Computed values

[PBEsol on r2SCAN geometries] a-SiO2 between two TaN(001) contacts (4.0 extra O/nm²), interstitial N (2.0 Å into the amorphous SiO2 from the electrode's outer plane; nearest its centre are N at 0.0 Å, Si at 1.7 Å and Ta at 1.8 Å) in a stack (remark: atoms' shifts narrowly missed their lab check; one small model of the interface; atoms move off their sites): initial-state Si 2p XPS shift produced by the defect at a single atomic site 1.7 Å from its center = -0.50 eV, initial-state Ta 4f XPS shift produced by the defect at a single atomic site 1.8 Å from its center = -0.13 eV, mean initial-state O 1s core-electron binding energy shift (ΔCEBE) induced by the defect on 2 atoms lying 2.7 Å from its centre, the lower in value of 2 classes at that radius = -0.49 eV, defect-induced chemical shift of the oxygen 1s binding energy (initial state, one atom, higher-valued of 2 environments at 2.7 Å from the defect centre) = -0.07 eV, initial-state O 1s XPS shift produced by the defect at a single atomic site 2.9 Å from its center = -0.09 eV, defect-induced ΔEB(N 1s) (initial state, one atom 3.0 Å from the defect center, lower of 2 distinct values there) = -0.46 eV